compound, symmetry, functional, remark, formation energy from the elements [eV per atom]
W3NP, I4/mcm, DFT-HSE06, doubtful: it includes the strain energy of another functional's geometry, 0.0
LaZnAlGaGe, P4mm, PET-OMAD-S (machine-learned potential), -, -0.4
Ta3C4, Immm, RPA@r2SCAN, doubtful: the cell's symmetry or starting geometry may have kept it from a lower structure, 0.3
HfNb2Sn, P2_1/m, TM, -, -0.3